Simulation summary

When the (100) surface of Sc2ZrIn (space group I-4m2) (4.3 Å film) is calculated with LDA, the DOS near E_F (about ±0.2 eV) is 1.538 states/eV per atom. When a (100) surface slab of Mg2Ag2In (roughly 8 angstroms thick, using the ordered phase's crystallographic axes, outermost silver atoms replaced by mercury) is calculated with PBEsol (remark: doubtful), the DOS near E_F (about ±0.2 eV) is 0.390 states/eV per atom. When InNiBi(110) (space group F-43m) (thickness t = 4.5 Å) is calculated with LDA, the DOS near E_F (about ±0.2 eV) is 0.525 states/eV per atom. When LaY3Ag2(110) (space group P4/mmm) (thickness t = 5.1 Å) is calculated with PBEsol, the DOS near E_F (about ±0.2 eV) is 1.286 states/eV per atom. When MoMn2Al(110) (space group Fm-3m) (thickness t = 8.2 Å) is calculated with r²SCAN (remark: doubtful), the DOS near E_F (about ±0.2 eV) is 0.512 states/eV per atom, the spin polarisation near the Fermi level is 25.15 % and the highest spin magnetic moment among all atomic sites is 3.888 μB. We ran r²SCAN on WAl (space group Fd-3m) and found that its DOS near E_F (about ±0.2 eV) is 0.190 states/eV per atom and its mean Fermi velocity ⟨v_F⟩ is 4.495 10⁵ m/s. When Cr2WMoN4 (space group P-6m2) is calculated with HSEsol, the DOS near E_F (about ±0.2 eV) is 0.339 states/eV per atom. We ran optPBE-vdW on the (110) surface of TaNb2Al (space group P4/mmm) (9.5 Å film) and found that its DOS near E_F (about ±0.2 eV) is 0.972 states/eV per atom. When BaAuZnGa2(100) (space group I-4m2) (thickness t = 4.6 Å) is calculated with N12, the DOS near E_F (about ±0.2 eV) is 0.623 states/eV per atom. We ran LDA on IrRhZnGa(110) (space group F-43m) (thickness t = 8.5 Å) (remark: doubtful) and found that its DOS near E_F (about ±0.2 eV) is 0.568 states/eV per atom. We ran PBEsol on the (110) surface of TaAuAg (space group P4/nmm) (8.1 Å film) and found that its DOS near E_F (about ±0.2 eV) is 0.661 states/eV per atom. We ran SCAN+rVV10 on LaIrGa3(100) (space group I4mm) (thickness t = 8.6 Å) (remark: doubtful) and found that its DOS near E_F (about ±0.2 eV) is 0.513 states/eV per atom.